Simulation summary

1. Pb2SbTaS6 in C2/m: LAK calculated smallest direct gap 0.717 eV